DFT results

formula; space group; case; functional; result
V3Mn; Fm-3m; (110) slab, thickness t = 8.2 Å; r2SCAN; "mean nearest-neighbour (NN) spacing 2.434 Å; film thickness t from the outermost nuclear positions 6.308 Å; min. internuclear distance 2.366 Å"
zinc-blende InP; F-43m; (110) surface, 18.7 Å film; HSE06; "mean nearest-neighbour (NN) spacing 2.539 Å; film thickness t from the outermost nuclear positions 17.12 Å; min. internuclear distance 2.510 Å"
TiPdSi; Pnma; (001) surface, 11.0 Å film; r2SCAN; "mean nearest-neighbour (NN) spacing 2.478 Å; film thickness t from the outermost nuclear positions 9.581 Å; min. internuclear distance 2.399 Å"
Ca3AgIn2; P4/mmm; (110) slab, thickness t = 13.1 Å; r2SCAN; "mean nearest-neighbour (NN) spacing 3.187 Å; film thickness t from the outermost nuclear positions 11.09 Å; min. internuclear distance 3.012 Å"
NpO2F2; R-3m; nanosheet, 1 ML; rev-vdW-DF2; "mean nearest-neighbour (NN) spacing 2.033 Å; vertical distance between the top and bottom atoms 3.551 Å; unit-cell parameter a 4.188 Å"
Pd4Cu3Sn2; C2/m; (001) slab, thickness t = 15.9 Å; r2SCAN; "mean nearest-neighbour (NN) spacing 2.628 Å; film thickness t from the outermost nuclear positions 14.70 Å; min. internuclear distance 2.531 Å"
NiCuAl; I4mm; (110) surface, 8.2 Å film; r2SCAN; "mean nearest-neighbour (NN) spacing 2.414 Å; film thickness t from the outermost nuclear positions 6.344 Å; min. internuclear distance 2.346 Å"
MgRuRhSi; F-43m; (110) slab, thickness t = 12.6 Å; r2SCAN; "mean nearest-neighbour (NN) spacing 2.519 Å; film thickness t from the outermost nuclear positions 11.33 Å; min. internuclear distance 2.447 Å"
TaPtSe2Te2; Pm; nanosheet, layer count 2; r2SCAN+D3(BJ); "mean nearest-neighbour (NN) spacing 2.585 Å; vertical distance between the top and bottom atoms 10.14 Å; mean interlayer spacing ⟨d⟩ 6.495 Å"
SrMg2PtSi; I4mm; (100) slab, thickness t = 11.0 Å; r2SCAN; "mean nearest-neighbour (NN) spacing 2.663 Å; film thickness t from the outermost nuclear positions 8.893 Å; min. internuclear distance 2.315 Å"
RhNiAl2; Fm-3m; (110) surface, 8.3 Å film; r2SCAN; "mean nearest-neighbour (NN) spacing 2.477 Å; film thickness t from the outermost nuclear positions 6.411 Å; min. internuclear distance 2.416 Å"
TaW4Mo5; P4/mmm; (101) surface, 12.4 Å film; r2SCAN; "mean nearest-neighbour (NN) spacing 2.652 Å; film thickness t from the outermost nuclear positions 11.51 Å; min. internuclear distance 2.559 Å"